TiN (Fm-3m, no. 225), in compression along [100], other stresses relaxed | r²SCAN | length of the most stretched Ti–N bond at 0% compressive strain: 2.116 Å | length of the most stretched Ti–N bond at 0.8% compressive strain: 2.119 Å | length of the most stretched Ti–N bond at 2% compressive strain: 2.123 Å | length of the most stretched Ti–N bond at 4% compressive strain: 2.132 Å | length of the most stretched Ti–N bond at 6% compressive strain: 2.143 Å | length of the most stretched Ti–N bond at 8% compressive strain: 2.151 Å